First-principles data

We ran DFT-LDA on the Co-Ni-Cu-Al compound Co$_{2}$NiCuAl$_{4}$ in Pmm2 and found that its density of states within about 0.4 eV of the Fermi level is 0.428 states/eV per atom. When tantalum titanium silicide (TaTiSi$_{4}$) in F222 (1 + 1 superlattice) is calculated with r²SCAN, the elastic Debye temperature is 606.5 K. When NbC (Fm-3m) is measured, the formation enthalpy is -140 kJ/mol (fcc metal sublattice, 298 K). When B1 NbC is calculated with rMS-RPBEl, the energy of formation is -0.59 eV/atom. We ran r²SCAN on strontium magnesium oxide (SrMgO$_{4}$) in C2 and found that its volume is 12.2 Å³/atom. When tin selenide (Sn$_{3}$Se) in Pmm2 is calculated with SevenNet-0 (machine-learned potential), the volume is 29.0 Å³/atom. When zinc cadmium selenide (ZnCdSe$_{2}$) in P3m1 (3 + 3 superlattice) is calculated with Stillinger-Weber (force field), the bulk modulus is 60 GPa. We ran HSE06+D3(BJ) on tantalum niobium sulfide (TaNbS) in P2$_{1}$/m (2 + 2 superlattice) and found that its volume is 15.8 Å³/atom. We ran SG4 on the Pd-Ag-Al-Ga compound Pd$_{4}$Ag$_{2}$AlGa in Pmmm (2 + 2 superlattice) and found that its calculated band gap is 0.00 eV. When HgCd$_{2}$Se$_{2}$Te in Imm2 is calculated with MS2 (remark: doubtful: it includes the strain energy of another functional's geometry), the energy of formation is -0.40 eV/atom. We ran SevenNet-0 (machine-learned potential) on the Cr-Ir compound CrIr in Pmma and found that its energy of formation is -0.27 eV/atom. When calcium magnesium lead phosphide (CaMgPb$_{2}$P$_{4}$) in I-4 (3 + 3 superlattice) is calculated with PBE0 (remark: doubtful: differences from other cells or methods may come from unequal k-meshes, smearings or other settings), the calculated band gap is 1.68 eV. We ran AM05 on RuBC in P2$_{1}$/m (2 + 2 superlattice) (remark: doubtful: it includes the strain energy of another functional's geometry) and found that its energy of formation is 0.31 eV/atom. We ran HISS on Ti$_{6}$CN$_{2}$ in P-31m (remark: doubtful) and found that its volume is 12.3 Å³/atom. When the Nb-Fe compound Nb$_{2}$Fe in I4/mmm is calculated with TPSS, the net moment is 0.30 μB/atom. We ran revTPSS on Hf$_{4}$Y$_{2}$C$_{3}$N$_{3}$ in P2/m (1 + 1 superlattice) and found that its calculated band gap is 0.00 eV. When titanium ruthenium bismuth antimonide (Ti$_{2}$Ru$_{3}$BiSb) in R3m (1 + 1 superlattice) is calculated with DFT-LDA (remark: doubtful: it includes the strain energy of another functional's geometry), the energy of formation is -0.36 eV/atom. When iron cobalt zinc silicide (FeCoZnSi) in P4/mmm (1 + 1 superlattice) is calculated with PBEsol+DMFT, the largest lasting moment of a d shell in the paramagnet is 0.322 μB, the largest instantaneous moment of a d shell is 1.643 μB and the mass enhancement of the quasiparticles is 1.464. We ran GGA-PBEsol on the Zr-Sn-Pt compound Zr$_{2}$SnPt in C2/m (2 + 2 superlattice) and found that its mean distance from Sn to its 9 nearest neighbours is 2.978 Å and its mean distance from Pt to its 9 nearest neighbours is 2.840 Å. When Si$_{2}$Ge$_{2}$N$_{4}$SO in Cm (2 + 2 superlattice) is calculated with r²SCAN, the hole mass (harmonic mean over directions) is 1.950 m_e. When HfIrSi in Pnma is calculated with PET-OMAD-S (machine-learned potential), the volume is 15.5 Å³/atom. When barium strontium cobalt germanide (BaSrCoGe) in Pm (2 + 2 superlattice) is calculated with GGA-PBEsol, the energy of formation is -0.25 eV/atom. We ran r2SCAN+rVV10 on Fe2Pt3Ni in P4/mmm and found that its density of states within about 0.4 eV of the Fermi level is 0.808 states/eV per atom, its spin polarisation near the Fermi level is -60.77 % and its largest spin moment on one atom is 3.284 μB. When yttrium gallium silicide (YGaSi$_{2}$) in P4/mmm is calculated with RPA@r2SCAN, the energy of formation is -0.27 eV/atom. We ran GGA-PBEsol on potassium indium antimonide (KInSb) in C2/m and found that its volume is 35.4 Å³/atom.